DyIrSi3 (I4mm, No. 107) by r2SCAN => R(450 nm) 54 %, R(550 nm) 53 %, R(633 nm) 56 %, R(650 nm) 56 %